First-principles data

DFT (r2SCAN) predicts that Rh4Si5 (P21/m) (remark: metallic, and in good metals electrons carry most of the heat) has a ratio of bulk to shear moduli (K/G) of 1.94, a P-wave velocity V_P of 6.80 km s⁻¹, a v_t of 3.76 km s⁻¹, a Debye sound velocity v_D of 4.19 km s⁻¹, a characteristic Debye temperature Θ of 515 K and a minimal lattice thermal conductivity (k_min) of 1.4 W/m·K.